Simulation summary

compound & space group & case & functional & result \\
\hline
CuPd3Fe2 & P4/mmm, #123 & on the lattice of Fe2Pd3Au & r²SCAN & mean NN distance 2.720 Å; ⟨d_NN⟩ (Cu site, 12-fold coordination) 2.741 Å \\
AuCu3Ag4Sb4 & I-42m, #121 & - & r²SCAN & calculated density 9.276 g/cm³; mean NN distance 2.757 Å; unit-cell parameter a 6.028 Å; lattice parameter c 12.87 Å; average distance from Cu to its 12 nearest neighbors 2.855 Å; average distance from Au to its 12 nearest neighbors 2.897 Å \\